| Compound | Symmetry | Case | Theory | Remark | Result |
|---|---|---|---|---|---|
| Si2CO6 | C222, #21 | - | PBEsol+D3(BJ) | doubtful: it includes the strain energy of another functional's geometry | ΔEf -2.10 eV per atom |
| ordered AlTe0.5Se0.375S0.125 | P3m1, #156 | biaxially strained by -2.4% in the (0001) plane | HSE06@PBE | - | calculated smallest valence-to-conduction band gap at the same k-point 2.052 eV |